Calculated properties

Calculations on a single Cu adatom at a B step (with a triangular microfacet), with Ti in every second site of its edge, of Cu(111) with transition-state theory on r2SCAN+rVV10 with PBEsol's prefactor (remark: this method missed its lab check on barriers; the slab's magnetism may be an artefact; the added element's arrangement is assumed; the prefactor is assumed, and may be tenfold off; only a scale, as the barrier is under 3 kT) yield a step-edge exchange rate per path for adatom descent at 25 °C of 2.2e+11 s⁻¹, a step-edge exchange rate per path for adatom descent at 100 °C of 3.4e+11 s⁻¹, a step-edge exchange rate per path for adatom descent at 250 °C of 5.8e+11 s⁻¹ and a step-edge exchange rate per path for adatom descent at 400 °C of 7.7e+11 s⁻¹.
With TASK on r2SCAN geometries, we obtain for monoclinic β-Ga$_{2}$O$_{3}$ (C2/m) with 2.5% of the Ga atoms replaced by Nb (9.5×10²⁰ cm⁻³) (periodic supercell, dopant charge state q = 0, site next to 6 O, undoped r2SCAN cell parameters, site point group m, SOC not included) (remark: not checked against measurements; its carriers are neither clearly free nor bound) a mean energy of the second-lowest majority-spin Nb d level in the conduction band (above the valence band edge) of 5.19 eV, a bottom of the second-lowest majority-spin Nb d level in the conduction band (above the valence band edge) of 5.18 eV, a top of the second-lowest majority-spin Nb d level in the conduction band (above the valence band edge) of 5.20 eV, a filling of the second-lowest majority-spin Nb d level in the conduction band of 0.0 % and a share on Nb of the second-lowest majority-spin Nb d level in the conduction band of 77 %.
Calculations on the reaction Si(nPr)(OMe)3 → Si(nPr)(OMe)2* + OMe* (Si(nPr)(OMe)3 = trimethoxy(propyl)silane) on bare Ru(0001) (1.01 nm² cell, gas at 10 Pa) with transition-state theory on r2SCAN+rVV10 (remark: this method missed its lab check on sticking probabilities) yield a base-10 logarithm of the Arrhenius A factor for reaction from the adsorbed precursor state in s⁻¹ at 250 °C of 11.0 and a log10 of the rate constant from the adsorbed state in s⁻¹ at 250 °C of 10.4.
Calculations on an O atom (bonded to 2 In and 1 Ga; 2.87 Å from the defect) at interstitial H (charge -1; as a hydroxyl; nearest metals Ga at 2.6 Å, In at 2.7 Å, In at 2.8 Å, In at 2.9 Å and Zn at 2.9 Å) in amorphous oxide with a metal composition of In:Ga:Zn = 1:4:1 with DFT (r2SCAN) (remark: not checked against measurements; a learned potential made the glass; metals trap two of the electrons, and in HSE06 such forms are almost never as stable as charge +1; includes a lasting rearrangement of the glass; without the cell's charged background, about 0.2 eV higher per unit of positive charge; with the core hole its sign may differ) yield an initial-state chemical shift of the O 1s binding energy from its mean in the defect-free film of -0.76 eV and an initial-state O 1s core-level binding energy shift relative to the same atom in the defect-free structure of -0.43 eV.
Calculations on an O atom (bonded to 2 In and 1 Ga; 3.98 Å from the defect) at interstitial H (charge -1; as H on metal; nearest metals In at 1.7 Å, Zn at 3.0 Å, Ga at 3.2 Å, Zn at 3.4 Å and Zn at 3.5 Å) in amorphous InGaZnO4 (cooled at 270 K/ps) with HSE06 on r2SCAN geometries (remark: such values missed their lab check; a learned potential made the glass; usually not the lowest form at this charge) yield a ¹⁷O C_Q of 6.29 MHz.
With ωB97M-V//PBE0-D3(BJ), we obtain for the gas-phase reaction SiCp(OMe)3 → Si(OMe)3 + Cp (remark: not checked against measurements) a bond dissociation enthalpy at 298 K of 341.6 kJ mol⁻¹, a G(products) − G(reactants) at 298 K and 1 bar of 282 kJ mol⁻¹, a G(products) − G(reactants) at 500 K and 1 bar of 242 kJ mol⁻¹ and a G(products) − G(reactants) at 700 K and 1 bar of 202 kJ mol⁻¹.
With optB88-vdW//r2SCAN+rVV10, we obtain for the reaction N-H* + WCl5 → N-WCl4* + HCl at a full inhibitor layer of acetylacetone (enol) (bound by Hacac + NH2* → C5H7O2* + NH3; 3.4 per nm²) on amorphous Si3N4 with 4.3 NH2 and 4.3 NH per nm² (1.16 nm² cell) (remark: not checked against measurements; a structure isn't fully relaxed; from a constrained structure, not a true saddle; its edge-sharing tetrahedra may be unusually reactive; one patch of a glass that a learned potential made; other bonds change too; the slab has a lower form) a TS energy relative to separated reactants of 2.70 eV, an activation barrier from the adsorbed state of 4.45 eV and a ΔE$_{TS}$ = E$_{TS}$(with inhibitor) − E$_{TS}$(without inhibitor), best site on each surface of 4.18 eV.
With ωB97X-D3(BJ), we obtain for an intermediate complex in the gas-phase oxidative addition reaction of CuCl with SiH$_{2}$Cl$_{2}$ yielding Cu(SiH$_{2}$Cl)Cl$_{2}$ (multiplicity 1, old and new bonds coexisting, off-pathway) a molar entropy at 298 K and 1 bar referenced to the isolated reactants of -134.3 J/(mol K) and an overall charge on the first reactant's atoms by Hirshfeld (stockholder) partitioning of -0.16 e.